## intermetallic Y3NiRh2In3 (P-62m, hexagonal)
DFT-r2SCAN results
electrons per atom (filled shells, In 5s): 1.1
band centre from the Fermi level (filled shells, In 5s): -5.93 eV
electrons per atom (filled shells, In 5p): 2.2
band centre from the Fermi level (filled shells, In 5p): -2.60 eV

## intermetallic Ca2Au3Ga4Al (P-4m2, tetragonal)
DFT-r2SCAN results
quadrupole coupling size (Al): 5.05 MHz
highest NQR line (Al): 1.51 MHz

## Cs5SiP3 (Pnma, orthorhombic)
r²SCAN+rVV10 results
mean Bader charge (Cs): 0.70 e
mean Bader charge (Si): 1.71 e
mean Bader charge (P): -1.74 e

## barium tin molybdenum oxide (Ba4Sn3MoO12) (I4/mmm, tetragonal)
r²SCAN+U results
nearest neighbours (Mo–O): 2.03 Å
nearest neighbours (Sn–O): 2.04 Å
nearest neighbours (Ba–O): 2.91 Å